Computed values

## Au1 Ba1 Ga1 (P63/mmc), (0001) surface
r2SCAN results
surface energy σ: 0.72 J/m²

## Mg5 Nb5 O17 (Pnnm)
r2SCAN results
heat of formation: -2.75 eV atom⁻¹